{"formula": "Fe2CaCl8", "sg": "C2/c", "xc": "r2SCAN+U+rVV10", "electron density of states mass [m_e]": 22, "effective density of conduction states at 300 K [per cm³]": 2.6e+21, "distance to the next conduction band of its spin [eV]": 0.00, "hole mass [m_e]": 8.3, "hole density of states mass [m_e]": 6.4, "effective density of valence states at 300 K [per cm³]": 4.1e+20}
{"formula": "CdC4O4·2H2O", "sg": "P21/c", "xc": "r2SCAN+rVV10", "electron density of states mass [m_e]": 0.85, "effective density of conduction states at 300 K [per cm³]": 2e+19, "distance to the next conduction band [eV]": 0.14, "hole mass [m_e]": 2.8, "hole density of states mass [m_e]": 5.6, "effective density of valence states at 300 K [per cm³]": 3.3e+20}